Computed values

- pristine Cu(111) after an uptake of 4.6 Br atoms nm⁻², recoil ejection of CuBr from the surface, recoil of 5.127 eV along the outward normal given to the entire CuBr group with the ligands it shares with neighbours, 9 Cu–Cu and 2 Br–Cu surface bonds, Cu 2.02 Å beneath the top atom, cell area 0.66 nm², 0 K, one trajectory: r2SCAN molecular dynamics largest displacement in the slab (as the CuBr comes clear) 0.29 Å
- H/Si(111) (initially one H atop each surface Si) with 2.6 × 10¹⁴ cm⁻² of the H replaced by Br, recoil ejection of SiBr from the surface, SiBr with 3 Si-Si bonds to the surface given 18.73 eV of translational energy straight out along the normal, its Si starting 2.25 Å under the highest atom, single run in a 1.15 nm² cell at 0 K: r2SCAN molecular dynamics largest displacement in the slab (as the SiBr comes clear) 0.48 Å